First-principles data

## ZrMoS2Te2 (P3m1), neutral S vacancy (V_S) (next to 3 Zr), simulation box of 24 atoms
DFT-LDA results
mean density of states in a window of roughly ±0.4 eV centred on E_F: 0.420 states/eV per atom

## tetragonal SnO, Tl on the Sn site (Tl_Sn), doped with 5% thallium
OFR2 results
mean density of states in a window of roughly ±0.4 eV centred on E_F: 0.079 states/eV per atom

## YMn2B2 (I4/mmm), neutral Y-on-Mn antisite, 25-atom cell
r2SCAN meta-GGA results
mean density of states in a window of roughly ±0.4 eV centred on E_F: 0.530 states/eV per atom
degree of spin polarisation around E_F: -0.02 %
total spin moment per cell: 17.03 μB
maximum site-projected spin moment: 2.386 μB

## Pd5Au intermetallic (C2/m), neutral C interstitial (C_i), simulation box of 36 atoms
HISS results
mean density of states in a window of roughly ±0.4 eV centred on E_F: 0.844 states/eV per atom